Calculated properties

DFT (LDA) run on In4HgP4S (space group R3m, rhombohedral), antimony-for-sulfur substitution, 1 in 4 (remark: doubtful: the moment doesn't fit the electron count, so bands are partly filled on this k-mesh) finished: total spin magnetic moment of the cell = 0.595 μB, largest on-site spin moment = 0.246 μB
WC run on LaSF (space group P63/mmc), neutral S vacancy, 24-atom cell finished: total spin magnetic moment of the cell = 0.001 μB, largest on-site spin moment = 0.000 μB
DFT-HSE06 run on Sb4Te3 (space group R-3m, rhombohedral), niobium-for-antimony substitution (6-fold site), 1 in 28 (remark: doubtful) finished: total spin magnetic moment of the cell = 4 μB
mBEEF run on SrZn2F6 (space group P-31m), neutral Zn vacancy, 27-atom cell finished: total spin magnetic moment of the cell = 2 μB, largest on-site spin moment = 0.175 μB
r2SCAN+rVV10 run on Rb2CrH5 (rubidium chromium hydride) (space group P4/mmm, tetragonal), cobalt-for-chromium substitution, 1 in 4 (remark: not the ground state) finished: total spin magnetic moment of the cell = 9 μB, largest on-site spin moment = 2.366 μB
DFT-r2SCAN run on K2H2VOF5 (space group C2/c, monoclinic), lead-for-vanadium substitution, 1 in 4 finished: total spin magnetic moment of the cell = 5 μB, largest on-site spin moment = 1.370 μB
r2SCAN+rVV10 run on Cs3CoCl5 (cesium cobalt chloride) (space group I4/mcm, tetragonal), neutral chlorine self-interstitial, 36-atom cell finished: total spin magnetic moment of the cell = 13 μB, largest on-site spin moment = 2.832 μB
PBEsol+U run on Ni2Mo3O8 (nickel molybdenum oxide) (space group P6_3mc, hexagonal), antimony-for-molybdenum substitution, 1 in 6 finished: total spin magnetic moment of the cell = 9 μB, largest on-site spin moment = 1.815 μB
DFT-PBEsol run on Mo3S5Te, neutral molybdenum-site vacancy (next to 5 S and 1 Te) in a sheet, 27-atom cell (remark: doubtful: the moment doesn't fit the electron count, so bands are partly filled on this k-mesh) finished: total spin magnetic moment of the cell = 1.5 μB, largest on-site spin moment = 0.229 μB
BEEF-vdW run on Mg2VI6 (magnesium vanadium iodide) (space group P-1, triclinic), sulfur-for-iodine substitution (next to 3 Mg), 1 in 24 finished: total spin magnetic moment of the cell = 11 μB, largest on-site spin moment = 2.571 μB
DD-RSH-CAM run on Sb2Se2Te (space group R-3m, rhombohedral), palladium-for-antimony substitution, 1 in 14 (remark: doubtful) finished: total spin magnetic moment of the cell = 3 μB
DFT-PBEsol run on MgNa2C2O6 (space group R-3, rhombohedral), neutral magnesium-site vacancy, 44-atom cell finished: total spin magnetic moment of the cell = 2 μB, largest on-site spin moment = 0.089 μB
DFT-PBEsol run on CsSnGaF6 (space group P1), neutral F vacancy (site 6 of 6), 27-atom cell finished: total spin magnetic moment of the cell = 1 μB, largest on-site spin moment = 0.124 μB
BEEF-vdW run on Ag2HfCl6 (silver hafnium chloride), lead-for-silver substitution in a sheet, 1 in 8 (remark: doubtful: the moment doesn't fit the electron count, so bands are partly filled on this k-mesh) finished: total spin magnetic moment of the cell = 0.500 μB, largest on-site spin moment = 0.087 μB
r2SCAN+rVV10 run on FeInB2O6 (space group R-3, rhombohedral), lead-for-indium substitution, 1 in 4 (remark: not the ground state) finished: total spin magnetic moment of the cell = 19 μB, largest on-site spin moment = 4.116 μB
r2SCAN+rVV10 run on YSc2In3N6 (yttrium scandium indium nitride) (space group P4/mmm, tetragonal), neutral scandium-site vacancy, 48-atom cell (remark: doubtful: the moment doesn't fit the electron count, so bands are partly filled on this k-mesh) finished: total spin magnetic moment of the cell = 2.552 μB, largest on-site spin moment = 0.233 μB
DFT-r2SCAN run on KCr5Se8 (potassium chromium selenide) (space group C2/m, monoclinic), neutral selenium-site vacancy (site 3 of 4), 28-atom cell finished: total spin magnetic moment of the cell = 32 μB, largest on-site spin moment = 3.424 μB
DFT-r2SCAN run on aluminum nitride (space group Fm-3m, cubic), manganese-for-aluminum substitution, 1 in 16 finished: total spin magnetic moment of the cell = 4 μB, largest on-site spin moment = 3.518 μB
EV93 run on CuAu-ordered copper indium sulfide, tellurium-for-indium substitution, 1 in 8 finished: total spin magnetic moment of the cell = 1 μB, largest on-site spin moment = 0.230 μB
DFT-r2SCAN run on sodium metathioborate (space group R-3c, rhombohedral), arsenic-for-sulfur substitution (2-fold site), 1 in 24 finished: total spin magnetic moment of the cell = 1 μB, largest on-site spin moment = 0.226 μB
r2SCAN+D3(BJ) run on Cd6SSe3Te2 (space group Pm, monoclinic), antimony-for-tellurium substitution (site 1 of 2), 1 in 8 (remark: doubtful) finished: total spin magnetic moment of the cell = 1 μB, largest on-site spin moment = 0.214 μB
DFT-r2SCAN run on LaTaO4 (space group Cmc21), Ir substituting for Ta, 1 in 4 finished: total spin magnetic moment of the cell = 2 μB
TASK run on SrCaMo2O8 (strontium calcium molybdenum oxide) (space group I-4m2, tetragonal), tantalum-for-molybdenum substitution (site 1 of 2), 1 in 8 finished: total spin magnetic moment of the cell = 1 μB, largest on-site spin moment = 0.220 μB
mBEEF run on Sc2V2O7 (scandium vanadium oxide) (space group C2/m, monoclinic), manganese-for-scandium substitution, 1 in 6 finished: total spin magnetic moment of the cell = 9.999 μB, largest on-site spin moment = 4.371 μB